[DFT-r2SCAN] ZnGeO3 in P3112: bulk modulus B0 = 167 GPa
[DFT-PBEsol] Ti2Ge3N in P63/mmc: bulk modulus B0 = 110 GPa
[r2SCAN+rVV10] Sc2Te2Se in Imm2: bulk modulus B0 = 42 GPa
[r2SCAN+rVV10] CsY3Te4 in R-3m: bulk modulus B0 = 44 GPa
[DFT-r2SCAN] BaNiSnSe2S2 in P4/nbm: bulk modulus B0 = 30 GPa
[r2SCAN+rVV10] Rb4Tl2PbHg8CdS16 in F222: bulk modulus B0 = 24 GPa
[DFT-r2SCAN] W5Ge3 in P4/nmm: bulk modulus B0 = 245 GPa
[r2SCAN+rVV10] ScSbO4 in P2/c: bulk modulus B0 = 185 GPa
[DFT-r2SCAN] Y2O2(CN2) in P-3m1: bulk modulus B0 = 130 GPa
[DFT-r2SCAN] Ti19N21 in Cm: bulk modulus B0 = 264 GPa
[r2SCAN+rVV10] BaAc2GeSe2 in Pmmn: bulk modulus B0 = 51 GPa
[DFT-r2SCAN] SrCaZn2O4 in P21/m: bulk modulus B0 = 99 GPa
[DFT-PBEsol] TaRh4In3 in Pmmn: bulk modulus B0 = 192 GPa
[DFT-r2SCAN] Ta3Al2C2 in R-3m: bulk modulus B0 = 189 GPa
[r2SCAN+rVV10] Li2Mg2GeTe in R-3m: bulk modulus B0 = 41 GPa
[DFT-r2SCAN] RHO-type zeolite SiO2 in Im-3m: bulk modulus B0 = 62 GPa; vs experiment: SiO2 (amorphous): bulk modulus = 36 GPa